DFT results

With r²SCAN+U+rVV10, we obtain for Mo2O5 (space group Pmmn) (at 600 K) a median mean free path (MFP) of heat-conducting phonons of 11 nm, a median group velocity of heat-carrying phonons of 3.1 km/s and a median lifetime of heat-carrying phonons of 3.8 ps. With r²SCAN+rVV10, we obtain for Ba3YScS6 (space group R-3c) (at 600 K) a median mean free path (MFP) of heat-conducting phonons of 15 nm, a median group velocity of heat-carrying phonons of 2.5 km/s and a median lifetime of heat-carrying phonons of 5.5 ps. Calculations on GaAlS3 (space group Cmc21) (at 300 K) with r²SCAN+rVV10 yield a median mean free path (MFP) of heat-conducting phonons of 64 nm, a median group velocity of heat-carrying phonons of 3.1 km/s and a median lifetime of heat-carrying phonons of 15 ps. With r²SCAN+rVV10, we obtain for Ag₂MnAlTe₄ (space group I-4, tetragonal) (at 300 K) a median mean free path (MFP) of heat-conducting phonons of 65 nm, a median group velocity of heat-carrying phonons of 1.4 km/s and a median lifetime of heat-carrying phonons of 37 ps. Calculations on calcium peroxide (CaO₂) (space group Immm, orthorhombic) (at 300 K) with r²SCAN yield a median mean free path (MFP) of heat-conducting phonons of 13 nm, a median group velocity of heat-carrying phonons of 4.0 km/s and a median lifetime of heat-carrying phonons of 2.8 ps. Calculations on RbLuS₂ (space group R-3m, rhombohedral) (at 300 K) with r²SCAN+rVV10 yield a median mean free path (MFP) of heat-conducting phonons of 29 nm, a median group velocity of heat-carrying phonons of 1.9 km/s and a median lifetime of heat-carrying phonons of 15 ps. With r²SCAN, we obtain for A15 Mo₃Al (space group Pm-3n, cubic) (at 600 K) a median mean free path (MFP) of heat-conducting phonons of 72 nm, a median group velocity of heat-carrying phonons of 3.5 km/s and a median lifetime of heat-carrying phonons of 22 ps. Calculations on SrTiSi₃O₉ (space group P-6c2, hexagonal) (at 300 K) with r²SCAN yield a median mean free path (MFP) of heat-conducting phonons of 6.3 nm, a median group velocity of heat-carrying phonons of 3.0 km/s and a median lifetime of heat-carrying phonons of 2.9 ps. With r²SCAN, we obtain for H-type La2Si2O7 (space group P-1) (at 600 K) a median mean free path (MFP) of heat-conducting phonons of 9.9 nm, a median group velocity of heat-carrying phonons of 2.6 km/s and a median lifetime of heat-carrying phonons of 3.0 ps. With r²SCAN, we obtain for YAgCr₂O₈ (space group I-4, tetragonal) (at 600 K) a median mean free path (MFP) of heat-conducting phonons of 3.6 nm, a median group velocity of heat-carrying phonons of 2.3 km/s and a median lifetime of heat-carrying phonons of 1.6 ps. With r²SCAN, we obtain for MgPdTeO₆ (space group P-31c, trigonal) (at 600 K) a median mean free path (MFP) of heat-conducting phonons of 23 nm, a median group velocity of heat-carrying phonons of 3.3 km/s and a median lifetime of heat-carrying phonons of 5.9 ps. With r²SCAN, we obtain for Zn₂Ge₃O₈ (space group C2/m, monoclinic) (at 300 K) a median mean free path (MFP) of heat-conducting phonons of 68 nm, a median group velocity of heat-carrying phonons of 4.1 km/s and a median lifetime of heat-carrying phonons of 15 ps. Calculations on clinopyroxene NaFeGe₂O₆ (at 600 K) with r²SCAN+U yield a median mean free path (MFP) of heat-conducting phonons of 6.1 nm, a median group velocity of heat-carrying phonons of 3.2 km/s and a median lifetime of heat-carrying phonons of 1.8 ps. Calculations on scheelite calcium tungstate (at 300 K) with r²SCAN yield a median mean free path (MFP) of heat-conducting phonons of 12 nm, a median group velocity of heat-carrying phonons of 2.3 km/s and a median lifetime of heat-carrying phonons of 5.2 ps. Calculations on WMo3Se2S6 (space group P-6m2) (at 600 K) with r²SCAN+rVV10 yield a median mean free path (MFP) of heat-conducting phonons of 92 nm, a median group velocity of heat-carrying phonons of 3.2 km/s and a median lifetime of heat-carrying phonons of 21 ps. With r²SCAN+rVV10, we obtain for Na2CdTeS (space group P3m1) (at 300 K) a median mean free path (MFP) of heat-conducting phonons of 13 nm, a median group velocity of heat-carrying phonons of 1.7 km/s and a median lifetime of heat-carrying phonons of 7.3 ps.